Computed values

Calculations on an O atom (neighbours Ga at 1.83 Å (which has 3 O), Ga at 1.88 Å (5 O), Zn at 2.01 Å (4 O); 2.88 Å from the defect) at an O vacancy holding one H (charge 0; as H on metal; the missing O was bonded to 3 Ga; nearest metals Ga at 1.7 Å, Ga at 1.9 Å, Ga at 2.3 Å, Zn at 3.4 Å and Zn at 3.7 Å) in Ga-Zn-O in the amorphous phase (Ga:Zn at. ratio 1:2) with LAK on r²SCAN geometries (remark: not checked against measurements; a learned potential made the glass; it may ionize in a larger cell; this form is never the stable one in HSE06) yield an isotropic hyperfine interaction constant of the ¹⁷O nucleus of -90.0 MHz, a ¹⁷O hyperfine principal value (smallest in magnitude) of -83.0 MHz, a ¹⁷O hyperfine tensor eigenvalue of second-largest magnitude of -83.0 MHz and a principal ¹⁷O HFCC (largest in magnitude) of -105 MHz.